Calculated properties

| crystal | symmetry | system | functional | remark | E_f [eV] |
|---|---|---|---|---|---|
| Mn3Nb6O11 | #164 | V_O^{×} (next to 4 Nb), 40-atom cell, from the pure elements | HSE06 | not the ground state; doubtful: it includes the strain energy of another functional's geometry | 6.56 |
| ordered Ga0.75Al0.25P0.25Sb0.75 | #25 | Sb_Al^{×}, 32-atom cell, from the pure elements | LDA | doubtful: it includes the strain energy of another functional's geometry | 1.59 |
| ZnPd5Nb | #123 | Pd_Zn^{×}, 28-atom cell, from the pure elements | PBEsol | - | 2.25 |
| CoGa5 | I4/mcm | neutral Co vacancy, 24-atom cell, Co-rich | r2SCAN | - | 1.61 |
| ordered Hg0.75Zn0.25S | #215 | V_S^{×}, 32-atom cell, from the pure elements | PBEsol+D3 | doubtful: it includes the strain energy of another functional's geometry | 2.48 |
| SnPd2Y | #194 | Sn_Pd^{×}, 32-atom cell, from the pure elements | MACE-MPA-0 (machine-learned potential) | - | 0.84 |
| Ca2RhIn3 | R-3m | neutral Ca-on-Rh antisite, 24-atom cell, from the pure elements | HSE06 | doubtful: it includes the strain energy of another functional's geometry | 1.23 |
| PtPu | #63 | V_Pu^{×}, 24-atom cell, Pt-rich | HSE06 | doubtful: it includes the strain energy of another functional's geometry | 1.20 |
| Ga6NP5 | #21 | V_Ga^{×} (next to 1 N), 24-atom cell, from the pure elements | LDA | doubtful: it includes the strain energy of another functional's geometry | 4.01 |
| Mo3TiSe8 | #187 | Ti_i^{×}, 36-atom cell, from the pure elements | r2SCAN | doubtful: it includes the strain energy of another functional's geometry | -0.47 |
| Al2Ga4P3Sb3 | #156 | V_Ga^{×} (site 2 of 4), 36-atom cell, from the pure elements | PBEsol | - | 1.49 |
| Al2Ga6NP7 | #6 | V_Ga^{×} (site 2 of 6), 32-atom cell, from the pure elements | r2SCAN | doubtful | 4.76 |
| Au4Ba3 | #148 | V_Au^{×} (site 2 of 3), 28-atom cell, Au-rich | r2SCAN | - | 0.92 |
| NiRhTi2Sb2 | #160 | V_Ni^{×}, 24-atom cell, from the pure elements | optB88-vdW | doubtful: it includes the strain energy of another functional's geometry | 0.79 |
| Zn2CuBa | #166 | Cu_i^{×}, 32-atom cell, from the pure elements | PBEsol | - | 0.40 |
| ordered Sn0.5Ge0.5 | #8 | Ge_Sn^{×} (next to 3 Ge and 1 Sn), 36-atom cell, Ge-rich | PBEsol | - | 0.20 |
| Zr3GeSi | #12 | V_Zr^{×} (next to 2 Ge and 4 Si), 30-atom cell, from the pure elements | PET-OMat-S (machine-learned potential) | - | 3.78 |
| Zr6B2CS3 | #2 | V_S^{×} (site 1 of 2), 36-atom cell, from the pure elements | PBEsol | - | 3.60 |
| ordered In0.125Ga0.625Al0.25Sb | #1 | V_Sb^{×} (site 1 of 8), 32-atom cell, from the pure elements | SOGGA | doubtful: it includes the strain energy of another functional's geometry | 2.76 |
| AcZn2PN4 | I-42m | neutral Ac vacancy, 32-atom cell, from the pure elements | r2SCAN | - | 7.85 |
| Ga2Ag2Ca | #129 | V_Ga^{×} (4-fold site), 30-atom cell, from the pure elements | LDA | doubtful: it includes the strain energy of another functional's geometry | 1.34 |
| Pd9MnCa2 | #123 | V_Ca^{×}, 24-atom cell, from the pure elements | SOGGA11 | doubtful: it includes the strain energy of another functional's geometry | 2.81 |
| CsCd4P3 | P4/mmm | neutral H interstitial, 32-atom cell, from the pure elements | LDA | doubtful: it includes the strain energy of another functional's geometry | 0.15 |
| Ti2LaBa2O7 | #139 | V_O^{×} (site 3 of 3), 24-atom cell, from the pure elements | PBEsol | - | 5.84 |